With r²SCAN, we obtain for Sc4Ga2AlBN8 in P1 an average bond length from B to its 6 closest atoms of 1.997 Å.